DFT results

formula; space group; case; method; volume per atom [Å^3/atom]
La₂InO₂; I4/mmm, tetragonal; -1.6% isotropic strain within the (001) plane; HSE; 24.3
Pt₅S₈Se₂; P-3m1, trigonal; at 1 GPa; SevenNet-0+D3(BJ) (machine-learned potential); 17.8